Calculations on HfAg2Se3 [#12] with PET-OMat-S (machine-learned potential) yield an average volume per atom of 24.6 A^3/atom.
Calculations on V2WTaS8 [#156] with rVV10 yield a ΔE_f of -1.00 eV per atom.
With DFT (PBEsol), we obtain for MnZrGe [#139] a total magnetic moment per atom of 0.58 μB/atom.
With hybrid DFT (HSE06), we obtain for ordered Mo1.5W1.5Si [#155] (-1% biaxial strain in the (0001) plane) (remark: doubtful) a near-Fermi-level density of states (DOS, window half-width ≈ 0.2 eV) of 0.318 states/eV per atom.
With optB86b-vdW, we obtain for C18H8N4O2 [#12] a theoretical min. direct gap of 1.449 eV.
Calculations on TeSe3O [P1] (+4.5% uniaxial strain along [010], other dimensions held) with DFT (PBEsol) yield a m_e* of 0.61 m0.
With DFT (r2SCAN), we obtain for Pd5Ti3 [#123] (at 15 GPa) an average volume per atom of 14.3 A^3/atom.
With MS2, we obtain for a free-standing 2D crystal of CoI2 (on the lattice of CdI2) a total magnetic moment per atom of 1.00 μB/atom.